Calculated properties

Co8Li3ZnGe4 [I4/mmm] by HSEsol (remark: doubtful: it includes the strain energy of another functional's geometry) → energy of mixing from Co2ZnGe and Co2LiGe in the P4/mmm structure -36.84 meV/atom